First-principles data

* Ga5Al3N6As2 (space group P3m1), Ge substituting for As (next to 4 Ga), 1 in 6: HSE06 density of states within about 0.4 eV of the Fermi energy 0.071 states/eV per atom
* MgZr₂Ir₃ (space group P4/mmm, no. 123), Pt_{Ir} (next to 6 Ir, 4 Mg and 4 Zr), site fraction 1/12: TM (remark: doubtful: it includes the strain energy of another functional's geometry) substitution energy -0.3 eV